DFT results

Formula	Space group	Case	Functional	Remark	Result
CoNiGeSi	Pmn2_1, orthorhombic	-	PET-OMat-S (machine-learned potential)	-	shear modulus (Hill average) 66.52 GPa; Young's modulus (Hill average) 175.4 GPa; Poisson's ratio (Hill average) 0.319
MgPb3I8	P2/m	sheet, 2 layers	PBEsol+D3	-	ionization potential 6.1 eV
monoclinic NaOH	-	neutral F interstitial defect (F_i), 24-atom supercell	PBEsol	-	net spin moment of the cell 1 μB; largest spin moment on one atom 0.067 μB
TiS (11-20)	P-6m2, hexagonal	6.4 Å slab	PBEsol	-	surface energy 1.9 J/m²
Pt2GeSi	Pmma	(100) surface, 5.0 Å film	PBE	-	work function 4.7 eV
In2WO6 (001)	P4_2/mnm, tetragonal	19.3 Å slab	PBE	-	mean distance to the nearest neighbour 1.981 Å; distance between the film's outermost nuclei 17.36 Å; shortest distance between two atoms 1.899 Å
NbMoS4	Cm	-	GFN1-xTB (tight binding)	doubtful: it relaxed to a cell whose proportions differ from the given one's by over 8%	density of states within about 0.4 eV of the Fermi level 0.637 states/eV per atom
LaCu2Sn2 (100)	P4/nmm, tetragonal	4.5 Å slab	PBE	doubtful	density of states within about 0.2 eV of the Fermi level 0.358 states/eV per atom
ordered In0.5Ga0.25Al0.25Sb	Cm, monoclinic	-	PBE	doubtful	elastic Debye temperature 215.8 K
SnSi2Ge3	I-4m2, tetragonal	neutral native Si interstitial (Si_i), 54-atom supercell	PBEsol	-	largest shift of a host atom 0.101 Å
KFeCl3 (001)	Pnma, orthorhombic	7.1 Å slab	PBEsol	-	largest spin moment on one atom 3.397 μB
β-Sn3N4	P63/m	(10-10) surface, 7.6 Å film	PBEsol	-	work function 5.9 eV
ordered CuIn0.5Al0.5O2 (10-10)	P-3m1, trigonal	10.6 Å slab	PBE+D3(BJ)	doubtful: it includes the strain energy of another functional's geometry	surface energy 0.8 J/m²
NaCl-type LaTe (110)	-	9.0 Å slab	LDA	-	work function 3.2 eV
NiIn4	Ccce, orthorhombic	-	PET-OMat-S (machine-learned potential)	-	volume 23 Å³ per atom
ordered Sn0.2Si0.8C	P3m1, trigonal	neutral Si vacancy (V_Si) (site 1 of 4), 30-atom supercell	PBEsol	-	mean outward shift of the defect site's first shell of neighbours 0.260 Å; largest shift of a host atom 0.290 Å